crystal & space group & functional & density of states N(E) averaged over approximately E$_F$ ± 0.2 eV [states/eV per atom] \\
\hline
Ba$_2$ZrNbO$_6$ (barium zirconium niobium oxide) & P4/mmm, No. 123 & AM05 & 0.211 \\